DFT results

Task: estimate the r²SCAN on HSE06 geometries result for the Hf_Al–Li_Al center in 2H-AlN (charge +1, spin 1, about Cs symmetry, nucleus: N with 4 Al at 1.87 to 1.90 Å, 2.91 Å from the atom with the most spin, mean of 2 alike) (remark: in a test radical the isotropic part was over 25% off the all-electron value).
Answer: isotropic ¹⁴N hyperfine coupling a 2.13 MHz and axial ¹⁴N hyperfine coupling b (A∥ = a + 2b) 1.54 MHz

Q: What does r²SCAN on HSE06 geometries give for an Ag_i center in β-Si3N4 in P63/m, No. 176 (charge 0, spin 1/2, about C3h symmetry, nucleus: N with 3 Si at 1.74 to 1.75 Å, 2.86 Å from the atom with the most spin, mean of 6 alike) (remark: in a test radical the isotropic part was over 25% off the all-electron value)?
A: The isotropic ¹⁴N hyperfine coupling a is 9.58 MHz and the axial ¹⁴N hyperfine coupling b (A∥ = a + 2b) is 1.30 MHz.

Q: What does r²SCAN on HSE06 geometries give for Fe on B's site in BN in F-43m (charge -1, spin 2, about D2d symmetry, nucleus: N with 4 B at 1.54 to 1.57 Å, 3.99 Å from the atom with the most spin, mean of 8 alike) (remark: in a test radical the isotropic part was over 25% off the all-electron value)?
A: The isotropic ¹⁴N hyperfine coupling a is 1.04 MHz and the axial ¹⁴N hyperfine coupling b (A∥ = a + 2b) is 0.18 MHz.

Q: What does r²SCAN on HSE06 geometries give for the Cd_Ga–Mn_Ga center in wurtzite GaN (charge -1, spin 2, about Cs symmetry, nucleus: N with 1 Mn at 1.87 Å, 2 Ga at 1.90 Å and 1 Cd at 2.22 Å, 1.87 Å from the atom with the most spin) (remark: in a test radical the isotropic part was over 25% off the all-electron value)?
A: The isotropic ¹⁴N hyperfine coupling a is -0.15 MHz and the axial ¹⁴N hyperfine coupling b (A∥ = a + 2b) is -1.76 MHz.

Task: estimate the PBEsol on HSE06 geometries result for the P_Si–P_Si center in sinoite (Si2N2O) (charge +1, spin 1/2, about C1 symmetry, nucleus: N with 1 P at 1.67 Å and 2 Si at 1.75 to 1.76 Å, 1.67 Å from the atom with the most spin) (remark: this charge is never the stable one).
Answer: isotropic ¹⁴N hyperfine coupling a 26.9 MHz, axial ¹⁴N hyperfine coupling b (A∥ = a + 2b) 4.23 MHz, quadrupole coupling eQVzz/h of ¹⁴N -2.65 MHz and net spin on the atom (in its Voronoi cell) 0.083 electrons

Task: estimate the HSE result for the N_O–H_i center in theta-Al2O3 in C2/m, No. 12 (charge -1, spin 1/2, on the O site with 3 Al at a mean 1.83 Å, about Cs symmetry, nucleus: N with 1 H at 1.09 Å and 3 Al at 1.80 to 1.91 Å, part of the defect, 1.09 Å from the atom with the most spin) (remark: this charge is never the stable one).
Answer: isotropic ¹⁴N hyperfine coupling a 51.1 MHz, axial ¹⁴N hyperfine coupling b (A∥ = a + 2b) 6.46 MHz, quadrupole coupling eQVzz/h of ¹⁴N 1.70 MHz, field-gradient asymmetry η 0.07, net spin on the atom (in its Voronoi cell) 0.125 electrons and net s spin on the atom (in its PAW sphere) 0.017 electrons